densified amorphous SiO2, reaction Si-O + HF → Si-F + H-O of one molecule with one Si-O bond, at one 1.64 Å bond picked for a low product, with the attacked Si bonded to 4 O, and the leaving O to 2 Si at an angle of 123° to the bond, in the product
functional: r²SCAN+rVV10
remark: the glass is a bond-switching model
internuclear distance r between the attacked silicon and the leaving oxygen: 4.13 Å
distance between the attacked Si and the F of the molecule: 1.59 Å
r(F_mol···H_transferred): 2.17 Å
O(leaving)–H(transferred) distance: 0.97 Å

Si0.5Ge0.5(100) 2×1 with a single Cl bonded to each dimer atom, 1.23 nm² cell
functional: r²SCAN+rVV10
remark: one random arrangement of the alloy
VBM of the upper half of the slab vs. vacuum: -6.29 eV
lowest unoccupied state in the upper half of the slab, referenced to the vacuum level: -5.00 eV